[PBE] Al₃Ag in #221 (remark: doubtful): mixing energy relative to Ag and Al in the Fm-3m structure = 43.24 meV per atom